Crystal  Case  Method  Remark  Result
Si–F bond cleavage in Si(OH)$_3$-F via acid hydrolysis with H$_3$O⁺ in water  etchant at 1 mol/L, no additional explicit waters, associative path  ωB97M-V/SMD//B3LYP-D4  this method missed its lab check; the change with temperature is unreliable; with so few waters the barrier may be far off  Gibbs free energy barrier at 80 °C (largest rise from the reactants or any preceding minimum) 147.4 kJ mol⁻¹; log10 of the pseudo-first-order Eyring rate constant per bond in s⁻¹ at 80 °C and 1 mol/L etchant -8.9; Gibbs free energy barrier at 160 °C (largest rise from the reactants or any preceding minimum) 157.9 kJ mol⁻¹; log10 of the pseudo-first-order Eyring rate constant per bond in s⁻¹ at 160 °C and 1 mol/L etchant -6.1
Si–Si bond oxidation in SiH(SiH$_3$)$_2$-SiH$_3$ (Si cluster model) by aqueous HO$_2$⁻  oxidation via a stepwise pathway, no additional explicit solvent water, etchant at 1 M  ωB97M-V/SMD//B3LYP-D4  this method missed its lab check; the change with temperature is unreliable; with so few waters the barrier may be far off  Gibbs free energy barrier at 80 °C (largest rise from the reactants or any preceding minimum) 28.3 kJ mol⁻¹; log10 of the pseudo-first-order Eyring rate constant per bond in s⁻¹ at 80 °C and 1 mol/L etchant 8.7